Computed values

CaAl2ZrO6 (R32), at 1.5 GPa; WC; hole mass (harmonic mean over directions) 0.965 m_e
BaSrTi2O6 (No. 123), uniaxial strain ε = +0.5% along [001]; DFT-PBE (remark: doubtful); hole mass (harmonic mean over directions) 1.225 m_e
CdMg4S3Se2 (R3m); DFT-PBEsol; hole mass (harmonic mean over directions) 0.574 m_e
Ga2B3N4As (No. 44); DFT (LDA) (remark: doubtful); hole mass (harmonic mean over directions) 0.333 m_e
ZrHf3O8 (Immm), on the lattice of ZrTi3O8; LAK; hole mass (harmonic mean over directions) 1.848 m_e
AlB3N4 (P-6m2), at 6 GPa; rev-vdW-DF2; hole mass (harmonic mean over directions) 1.272 m_e
SiO2 (No. 70), +1% (001) biaxial strain, out-of-plane dimension fixed; DFT-r2SCAN; hole mass (harmonic mean over directions) 2.402 m_e
ordered Ga0.5Al0.5P (No. 156), (11-20) plane strained biaxially by +1.2%; DFT-PBE; hole mass (harmonic mean over directions) 0.297 m_e; energy relative to the unstrained cell 3.055 meV/atom; mean in-plane stress, positive in tension 2.017 GPa
ZrS2 (No. 29), uniaxial strain ε = -1.5% along [100]; DFT-r2SCAN; hole mass (harmonic mean over directions) 0.465 m_e; energy relative to the unstrained cell 2.226 meV/atom; uniaxial stress, positive in tension -2.360 GPa
MgSnZn2O4 (No. 111), uniaxial strain ∥ [001]: +1.6%, transverse dimensions constant; DFT-PBEsol (remark: doubtful); hole mass (harmonic mean over directions) 1.562 m_e
LiBiI4 (No. 74); DFT-r2SCAN; hole mass (harmonic mean over directions) 0.779 m_e
ordered Zr0.5Ti0.5O2 (No. 65), (001) plane strained biaxially by -1%; DFT-PBEsol; hole mass (harmonic mean over directions) 1.879 m_e; energy relative to the unstrained cell 2.848 meV/atom; mean in-plane stress, positive in tension -3.678 GPa
YLuAl2O6 (No. 146); LAK (remark: doubtful); hole mass (harmonic mean over directions) 1.774 m_e
SrHfO3 (No. 74); DFT-PBEsol; hole mass (harmonic mean over directions) 2.157 m_e
TlGaSeTe (No. 127); GLLB-SC; hole mass (harmonic mean over directions) 0.613 m_e
Sr2HfTiO6 (No. 123), external pressure of 12 GPa; DFT (LDA); hole mass (harmonic mean over directions) 1.131 m_e
Sn3Pb3SeS2Te3 (No. 8); rev-vdW-DF2 (remark: doubtful: the gap is so narrow that the bands may be inverted); hole mass (harmonic mean over directions) 0.119 m_e
Li2Co3TaO8 (No. 166), uniaxial strain ε = +1% along [0001]; DFT-PBE; hole mass (harmonic mean over directions) 2.467 m_e
hexagonal Gd2O3 (P-3m1), -1% uniaxial strain along [11-20]; DFT-PBEsol; hole mass (harmonic mean over directions) 1.017 m_e; largest spin moment on one atom 6.778 μB; energy relative to the unstrained cell 0.411 meV/atom; uniaxial stress, positive in tension -0.888 GPa
alpha-Ga4GeO8 (No. 12); DFT-PBEsol; hole mass (harmonic mean over directions) 3.087 m_e
MoSSe (No. 187), (0001) plane strained biaxially by +1%; PBE+D3(BJ); hole mass (harmonic mean over directions) 0.722 m_e; energy relative to the unstrained cell 2.632 meV/atom; mean in-plane stress, positive in tension 2.426 GPa
HfTi2SiO8 (No. 6), uniaxial strain ε = +3% along [010]; DFT (LDA) (remark: doubtful: the differences between the cells may be largely numerical noise or rounding); hole mass (harmonic mean over directions) 1.660 m_e
ordered ZnS0.5Se0.5 (No. 115), (110) plane strained biaxially by +1.5%; DFT-PBE; hole mass (harmonic mean over directions) 0.291 m_e; energy relative to the unstrained cell 2.211 meV/atom; mean in-plane stress, positive in tension 1.165 GPa
MgSn5O6 (No. 6); TPSS; hole mass (harmonic mean over directions) 0.820 m_e